Calculated properties

Calculations on a surface Si atom (bonded to 3 Si, and to Cl of the adsorbate; 0.3 Å below the adsorbate-free surface's top heavy atom; one of 2 alike) beside reacted ZrCl4 (split into Cl2Zr (on Si) and 2 × Cl (on Si)) on bare Si(100), with buckled dimers (p(2×2)) (coverage 0.85 per nm²) with r2SCAN ΔSCF on r2SCAN+rVV10 geometries (remark: its lab check passed, but had no case like this; other products may be lower) yield a Si 2p3/2 binding energy (referenced to the vacuum level of the adsorbate-free surface, calibrated to one measured line) of 105.09 eV, a XPS chemical shift of Si 2p3/2 from the substrate component of 0.84 eV, an initial-state component of the Si 2p3/2 binding energy shift with respect to the substrate line of 0.66 eV and a final-state relaxation term in BE(Si 2p3/2) − BE(substrate Si 2p3/2) of 0.18 eV.
Calculations on a surface Si atom (bonded to 3 O, and to O of the adsorbate; 3.8 Å below the adsorbate-free surface's top heavy atom) beside adsorbed atomic O on (101) surface of α-cristobalite SiO2 bearing 2.4 trimethylsiloxy and 2.4 OH groups per square nanometer (coverage 0.61 per nm²) with r2SCAN ΔSCF on r2SCAN+rVV10 geometries (remark: its lab check passed, but had no case like this; one of several forms of this termination; at best metastable, as a reacted form is lower; a bond of the surface opens) yield a Si 2p3/2 binding energy (referenced to the vacuum level of the adsorbate-free surface, calibrated to one measured line) of 107.83 eV, a XPS chemical shift of Si 2p3/2 from the substrate component of -0.01 eV, an initial-state component of the Si 2p3/2 binding energy shift with respect to the substrate line of 0.02 eV and a final-state relaxation term in BE(Si 2p3/2) − BE(substrate Si 2p3/2) of -0.03 eV.